When monoclinic ordered CdGa₀.₅Al₀.₅ in C2/m, No. 12 is calculated with HSE06, the average DOS within approximately ±0.2 eV of the Fermi level is 0.309 states/eV per atom and the Fermi velocity averaged over the Fermi surface is 13.11 10⁵ m/s. We ran optPBE-vdW on cubic Ti₃Ge in Pm-3m, No. 221 and found that its average DOS within approximately ±0.2 eV of the Fermi level is 1.315 states/eV per atom, its Voigt–Reuss–Hill shear modulus is 44.43 GPa, its Young's modulus (Voigt–Reuss–Hill average) is 118.9 GPa, its second-order elastic constant C11 is 143.8 GPa, its second-order elastic constant C12 is 111.3 GPa and its second-order elastic constant C13 is 111.2 GPa.